Calculated properties

Q: What does PBEsol+SOC give for trigonal In₂Te in P3̄m1?
A: The resistivity rise at 300 K is 0.34 % per K, the resistivity at 77 K is 6.2 μΩ cm, the resistivity of 8nm wire along best of three axes at 300 K is 43 μΩ cm, the current weighted mean free path at 300 K is 7.6 nm, the Drude lifetime at 300 K is 7.0 fs and the electronic thermal conductivity by Wiedemann Franz at 300 K is 27 W/(m K).

Task: estimate the PBEsol+SOC result for Y3IrPt2Sn3 in P-62m.
Answer: resistivity rise at 300 K 0.35 % per K, resistivity at 77 K 5.2 μΩ cm, resistivity of 8nm wire along best of three axes at 300 K 21 μΩ cm, current weighted mean free path at 300 K 7.6 nm, Drude lifetime at 300 K 16 fs and electronic thermal conductivity by Wiedemann Franz at 300 K 26 W/(m K)

Q: What does r2SCAN meta-GGA give for orthorhombic AlYC in Cmcm?
A: The resistivity rise at 300 K is 0.46 % per K, the resistivity at 77 K is 1.9 μΩ cm, the resistivity of 8nm wire along best of three axes at 300 K is 41 μΩ cm, the current weighted mean free path at 300 K is 20 nm, the Drude lifetime at 300 K is 29 fs and the electronic thermal conductivity by Wiedemann Franz at 300 K is 33 W/(m K).

Task: estimate the r2SCAN meta-GGA result for tetragonal Ga₂Hf in I4₁/amd.
Answer: resistivity rise at 300 K 0.36 % per K, resistivity at 77 K 4.1 μΩ cm, resistivity of 8nm wire along best of three axes at 300 K 37 μΩ cm, current weighted mean free path at 300 K 8.2 nm, Drude lifetime at 300 K 12 fs and electronic thermal conductivity by Wiedemann Franz at 300 K 31 W/(m K)

Q: What does PBEsol+SOC give for tetragonal AuPdYSi₂ in I4̄m2?
A: The resistivity rise at 300 K is 0.37 % per K, the resistivity at 77 K is 2.2 μΩ cm, the resistivity of 8nm wire along best of three axes at 300 K is 19 μΩ cm, the current weighted mean free path at 300 K is 11 nm, the Drude lifetime at 300 K is 13 fs and the electronic thermal conductivity by Wiedemann Franz at 300 K is 56 W/(m K).

Task: estimate the r2SCAN meta-GGA result for tetragonal InTa₂Ti₂ in I4/mmm.
Answer: resistivity rise at 300 K 0.36 % per K, resistivity at 77 K 5.1 μΩ cm, resistivity of 8nm wire along best of three axes at 300 K 28 μΩ cm, current weighted mean free path at 300 K 3.3 nm, Drude lifetime at 300 K 7.9 fs and electronic thermal conductivity by Wiedemann Franz at 300 K 23 W/(m K)

Q: What does r2SCAN meta-GGA give for orthorhombic Pd₅Y₃ in Cmcm?
A: The resistivity rise at 300 K is 0.35 % per K, the resistivity at 77 K is 4.4 μΩ cm, the resistivity of 8nm wire along best of three axes at 300 K is 40 μΩ cm, the current weighted mean free path at 300 K is 11 nm, the Drude lifetime at 300 K is 19 fs and the electronic thermal conductivity by Wiedemann Franz at 300 K is 34 W/(m K).

Q: What does PBEsol+SOC give for cubic RhRuTaMg in F4̄3m?
A: The resistivity rise at 300 K is 0.37 % per K, the resistivity at 77 K is 2.1 μΩ cm, the resistivity of 8nm wire along best of three axes at 300 K is 84 μΩ cm, the current weighted mean free path at 300 K is 47 nm, the Drude lifetime at 300 K is 100 fs and the electronic thermal conductivity by Wiedemann Franz at 300 K is 47 W/(m K).

Task: estimate the r2SCAN meta-GGA result for tetragonal Zr₂Sb in I4/mmm.
Answer: resistivity rise at 300 K 0.36 % per K, resistivity at 77 K 6.2 μΩ cm, resistivity of 8nm wire along best of three axes at 300 K 48 μΩ cm, current weighted mean free path at 300 K 5.4 nm, Drude lifetime at 300 K 9.9 fs and electronic thermal conductivity by Wiedemann Franz at 300 K 20 W/(m K)

Task: estimate the PBEsol+SOC result for hexagonal rhodium monotelluride in P6₃/mmc.
Answer: resistivity rise at 300 K 0.35 % per K, resistivity at 77 K 4.7 μΩ cm, resistivity of 8nm wire along best of three axes at 300 K 35 μΩ cm, current weighted mean free path at 300 K 4.7 nm, Drude lifetime at 300 K 6.6 fs and electronic thermal conductivity by Wiedemann Franz at 300 K 30 W/(m K)

Task: estimate the r2SCAN meta-GGA result for tetragonal La₄CaTe₅ in I4/mmm.
Answer: resistivity rise at 300 K 0.34 % per K, resistivity at 77 K 8.7 μΩ cm, resistivity of 8nm wire along best of three axes at 300 K 49 μΩ cm, current weighted mean free path at 300 K 5.0 nm, Drude lifetime at 300 K 8.1 fs and electronic thermal conductivity by Wiedemann Franz at 300 K 18 W/(m K)

Q: What does r2SCAN meta-GGA give for tetragonal Zn₃YSi in I4mm?
A: The resistivity rise at 300 K is 0.36 % per K, the resistivity at 77 K is 2.3 μΩ cm, the resistivity of 8nm wire along best of three axes at 300 K is 33 μΩ cm, the current weighted mean free path at 300 K is 17 nm, the Drude lifetime at 300 K is 20 fs and the electronic thermal conductivity by Wiedemann Franz at 300 K is 51 W/(m K).

Task: estimate the GGA-PBEsol result for tetragonal Ru₄DyB₄ in I4₁/acd.
Answer: resistivity rise at 300 K 0.41 % per K, resistivity at 77 K 18 μΩ cm, resistivity of 8nm wire along best of three axes at 300 K 140 μΩ cm, current weighted mean free path at 300 K 1.3 nm, Drude lifetime at 300 K 6.4 fs and electronic thermal conductivity by Wiedemann Franz at 300 K 5.0 W/(m K)

Q: What does r2SCAN meta-GGA give for cubic Ni₂Ta₃Si in Fd3̄m?
A: The resistivity rise at 300 K is 0.35 % per K, the resistivity at 77 K is 49 μΩ cm, the resistivity of 8nm wire along best of three axes at 300 K is 290 μΩ cm, the current weighted mean free path at 300 K is 1.4 nm, the Drude lifetime at 300 K is 7.6 fs and the electronic thermal conductivity by Wiedemann Franz at 300 K is 2.8 W/(m K).

Q: What does r2SCAN meta-GGA give for orthorhombic ordered TiGe₁.₅Si₀.₅ in C222₁?
A: The resistivity rise at 300 K is 0.39 % per K, the resistivity at 77 K is 1.5 μΩ cm, the resistivity of 8nm wire along best of three axes at 300 K is 27 μΩ cm, the current weighted mean free path at 300 K is 11 nm, the Drude lifetime at 300 K is 14 fs and the electronic thermal conductivity by Wiedemann Franz at 300 K is 53 W/(m K).

Q: What does r2SCAN meta-GGA give for tetragonal Ga₃Rh₂Ru in P4/mmm?
A: The resistivity rise at 300 K is 0.36 % per K, the resistivity at 77 K is 1.5 μΩ cm, the resistivity of 8nm wire along best of three axes at 300 K is 30 μΩ cm, the current weighted mean free path at 300 K is 22 nm, the Drude lifetime at 300 K is 24 fs and the electronic thermal conductivity by Wiedemann Franz at 300 K is 83 W/(m K).